## zinc-blende AlAs [F-43m], -2% uniaxial strain along [111]
DFT (PBE) results
calculated smallest valence-to-conduction band gap at the same k-point: 1.696 eV
experimental value: unstrained AlAs (F-43m): smallest direct gap 3.1 eV (0 K, at zone centre)

## cubic barium chloride
DFT (PBEsol) results
m$_{h}$* (harmonic average over directions): 1.143 m_e
G$_{VRH}$: 13.14 GPa
aggregate Young's modulus Y (VRH): 34.89 GPa
stiffness matrix element C11: 56.60 GPa
stiffness matrix element C12: 22.22 GPa
stiffness matrix element C44: 10.97 GPa